{"compound": "Sr-åkermanite (Sr2MgSi2O7)", "space_group": "P-421m", "system": "Rb substituting for Sr, 1 in 8", "method": "r2SCAN+rVV10", "net μ_spin per cell [μ_B]": 1, "maximum local spin moment [μ_B]": 0.103}
{"compound": "L12 FePd3", "space_group": "Pm-3m", "system": "Ta substituting for Pd, 1 in 24", "method": "MGGAC", "remark": "doubtful", "net μ_spin per cell [μ_B]": 31.98}
{"compound": "scandium manganese oxide ScMnO3", "space_group": "P21/c", "system": "point defect N_O (site 1 of 3), on 1 of 24 sublattice sites", "method": "DFT (PBEsol)", "remark": "not the ground state", "net μ_spin per cell [μ_B]": 30.96, "maximum local spin moment [μ_B]": 3.413}
{"compound": "ordered CdSn0.5Si0.5O3", "space_group": "R3", "system": "point defect Al_Sn, on 1 of 4 sublattice sites", "method": "r2SCAN+D3(BJ)", "net μ_spin per cell [μ_B]": 1, "maximum local spin moment [μ_B]": 0.092}
{"compound": "iron copper bismuth oxide FeCuBi2O6", "space_group": "R3", "system": "point defect V_Bi^{×} (site 2 of 2), supercell of 40 atoms", "method": "LDA+U", "remark": "not the ground state; doubtful: the moment doesn't fit the electron count, so bands are partly filled on this k-mesh", "net μ_spin per cell [μ_B]": 11.19, "maximum local spin moment [μ_B]": 3.268}
{"compound": "cubic InN", "system": "point defect Br_N, on 1 of 16 sublattice sites", "method": "r2SCAN+D3(BJ)-ATM", "remark": "doubtful: the moment doesn't fit the electron count, so bands are partly filled on this k-mesh", "net μ_spin per cell [μ_B]": 0.574, "maximum local spin moment [μ_B]": 0.022}
{"compound": "titanium tin platinum sulfide TiSnPt2S8", "space_group": "P3m1", "system": "point defect Sn_i^{×}, supercell of 36 atoms", "method": "PBEsol0", "remark": "doubtful: the k-mesh, or the interpolation on it, may be too coarse", "net μ_spin per cell [μ_B]": 0.500}
{"compound": "lithium cadmium aluminum selenide LiCd2AlSe4", "space_group": "I-4", "system": "point defect Sn_Al, on 1 of 5 sublattice sites", "method": "r2SCAN+rVV10", "net μ_spin per cell [μ_B]": 0.932, "maximum local spin moment [μ_B]": 0.160}
{"compound": "fergusonite TaGdO4", "space_group": "C2/c", "system": "point defect Na_Ta, on 1 of 4 sublattice sites", "method": "MS1", "remark": "doubtful", "net μ_spin per cell [μ_B]": 10, "maximum local spin moment [μ_B]": 6.816}
{"compound": "AlIn2PAs2", "space_group": "P3m1", "system": "point defect V_P^{×} (next to 3 Al and 1 In), supercell of 48 atoms", "method": "AM05", "remark": "doubtful: the moment doesn't fit the electron count, so bands are partly filled on this k-mesh", "net μ_spin per cell [μ_B]": 0.778, "maximum local spin moment [μ_B]": 0.038}
{"compound": "radium tin fluoride RaSnF6", "space_group": "R-3", "system": "point defect V_F^{×}, supercell of 24 atoms", "method": "DFT (PBEsol)", "net μ_spin per cell [μ_B]": 1}
{"compound": "intermetallic ScRhZn4", "space_group": "F-43m", "system": "point defect W_Sc, on 1 of 4 sublattice sites", "method": "DFT (PBEsol)", "net μ_spin per cell [μ_B]": 2.925, "maximum local spin moment [μ_B]": 1.397}
{"compound": "RbPt2S3", "space_group": "R-3m", "system": "Co substituting for Pt (6-fold site), 1 in 8", "method": "DFT (PBEsol)", "net μ_spin per cell [μ_B]": 1, "maximum local spin moment [μ_B]": 0.526}
{"compound": "calcium zirconium selenide Ca6ZrSe8", "space_group": "Fm-3m", "system": "point defect V_Se^{×} (6-fold site), supercell of 30 atoms", "method": "r2SCAN+D3(BJ)", "net μ_spin per cell [μ_B]": 0.000, "maximum local spin moment [μ_B]": 0.000}
{"compound": "Rb7Au5O2", "space_group": "Immm", "system": "N substituting for O, 1 in 4", "method": "M08-SO", "net μ_spin per cell [μ_B]": 1, "maximum local spin moment [μ_B]": 0.556}
{"compound": "strontium calcium antimonide SrCaSb", "space_group": "I4/mmm", "system": "point defect Pb_Sb, on 1 of 10 sublattice sites", "method": "WC", "net μ_spin per cell [μ_B]": 1, "maximum local spin moment [μ_B]": 0.068}
{"compound": "tetragonal TiZn2O4", "system": "point defect Mn_Zn (4-fold site), on 1 of 8 sublattice sites", "method": "PBEsol+U", "net μ_spin per cell [μ_B]": 5, "maximum local spin moment [μ_B]": 4.573}
{"compound": "PoO2", "space_group": "Fm-3m", "system": "point defect Sb_Po, on 1 of 16 sublattice sites", "method": "DFT (PBEsol)", "remark": "doubtful: the cell isn't fully relaxed", "net μ_spin per cell [μ_B]": 1, "maximum local spin moment [μ_B]": 0.222}
{"compound": "chromium manganese oxide CrMnO4", "space_group": "Cmcm", "system": "point defect Sc_Cr, on 1 of 6 sublattice sites", "method": "HSEsol", "remark": "not the ground state", "net μ_spin per cell [μ_B]": 27, "maximum local spin moment [μ_B]": 4.188}
{"compound": "orthorhombic MgSiN2", "space_group": "Pna21", "system": "Co substituting for Mg, 1 in 8", "method": "mTASK", "net μ_spin per cell [μ_B]": 2.998, "maximum local spin moment [μ_B]": 2.643}
{"compound": "lanthanum silver cadmium phosphide LaAgCdP2", "space_group": "P3m1", "system": "point defect Ni_Ag, on 1 of 9 sublattice sites", "method": "DD-r2SCANH", "net μ_spin per cell [μ_B]": 1, "maximum local spin moment [μ_B]": 0.709}
{"compound": "calcium palladium hydride Ca2PdH4", "space_group": "I4/mmm", "system": "point defect Rh_Pd, on 1 of 5 sublattice sites", "method": "WC", "remark": "doubtful: the moment doesn't fit the electron count, so bands are partly filled on this k-mesh", "net μ_spin per cell [μ_B]": 0.778, "maximum local spin moment [μ_B]": 0.318}
{"compound": "trirutile-type Ta2NiO6", "system": "point defect Al_Ni, on 1 of 4 sublattice sites", "method": "DFT (PBEsol)", "net μ_spin per cell [μ_B]": 5, "maximum local spin moment [μ_B]": 1.392}
{"compound": "foordite (Nb2SnO6)", "system": "point defect Zr_Nb, 25% Zr doping", "method": "r2SCAN meta-GGA", "net μ_spin per cell [μ_B]": 1, "maximum local spin moment [μ_B]": 0.155}
{"compound": "tantalum molybdenum vanadium sulfide Ta2MoVS8", "space_group": "Pmm2", "system": "point defect H_i^{×}, supercell of 24 atoms", "method": "HSEsol", "net μ_spin per cell [μ_B]": 3.965, "maximum local spin moment [μ_B]": 1.160}
{"compound": "intermetallic Nb2Mn3Pt", "space_group": "R-3m", "system": "point defect Mn_Pt^{×}, supercell of 24 atoms", "method": "vdW-DF", "remark": "doubtful", "net μ_spin per cell [μ_B]": 1.788}
{"compound": "2H-AlCuO2", "system": "point defect Pb_Al, 12.5% Pb doping", "method": "DFT-LDA", "remark": "doubtful", "net μ_spin per cell [μ_B]": 0.054, "maximum local spin moment [μ_B]": 0.012}
{"compound": "scandium gallium aluminum nitride ScGa3Al3N7", "space_group": "Cm", "system": "point defect Zn_Al (site 2 of 3), on 1 of 9 sublattice sites", "method": "r2SCAN+rVV10", "net μ_spin per cell [μ_B]": 1, "maximum local spin moment [μ_B]": 0.293}
{"compound": "MnCN2", "space_group": "R-3m", "system": "point defect O_N, on 1 of 16 sublattice sites", "method": "HSE06 hybrid DFT", "remark": "doubtful", "net μ_spin per cell [μ_B]": 0.000, "maximum local spin moment [μ_B]": 4.490}
{"compound": "2H-WTe2", "space_group": "P63/mmc", "system": "Ru substituting for W, 25% Ru", "method": "HSE06 hybrid DFT", "remark": "doubtful", "net μ_spin per cell [μ_B]": 0.496, "maximum local spin moment [μ_B]": 0.405}
{"compound": "MgCa2BaSi2O8", "space_group": "P-3", "system": "point defect Fe_Si, on 1 of 6 sublattice sites", "method": "DD-RSH-CAM", "net μ_spin per cell [μ_B]": 4}
{"compound": "B-type Sc2O3", "system": "Na replacing Sc (site 3 of 3), 1 in 12", "method": "vdW-DF-cx", "net μ_spin per cell [μ_B]": 1.995, "maximum local spin moment [μ_B]": 0.505}